compound; case; functional; remark; total energy referenced to the bulk monoclinic (P21/c) crystal and isolated H2O molecules at T = 0 K [meV per cation]
a free-standing (-101) film of 8 cation layers cut from monoclinic (P21/c) ZrO2; with 2 H2O taken up on each face per 35 Å² cell; one-shot HSE06 on r2SCAN+rVV10 orbitals and geometries; not checked against measurements; 35.7